crystal, symmetry, system, method, remark, ΔE_sub [eV]
Sn4Si4C3Ge5, P1, "Sb replacing Si (site 1 of 4), 1 out of 8", DFT-PBEsol, doubtful: it relaxed to a cell whose proportions differ from the given one's by over 8%, 0.3
SnSr2O4, Cmce, "Cu replacing Sn, 1 out of 4", SevenNet-0 (machine-learned potential), -, 4.8
Nb2Te, P4/nmm, "I replacing Te, 1 out of 8", r2SCAN+D3(BJ), -, 0.7
Ga7P3As4, R3, "Te substituting for As (site 2 of 2), 1 in 8", hybrid DFT (HSE06), doubtful: it includes the strain energy of another functional's geometry, 1.6
Cu2HgSnTe4, I-42m, "W substituting for Cu, 1 in 8", r2SCAN+D3(BJ)-ATM, doubtful, 3.4
La2RhBi4, P-4m2, "Si substituting for Bi (site 2 of 3), 1 in 16", TM, doubtful: it includes the strain energy of another functional's geometry, 1.4
ZrTl2Br6, C2/m, "Pb replacing Tl, 1 out of 8", hybrid DFT (HSE06), doubtful: it includes the strain energy of another functional's geometry, 1.5
Ga3VTi4, I4/mmm, "Al replacing Ga (8-fold site), 1 out of 12", DFT-PBEsol, -, 0.3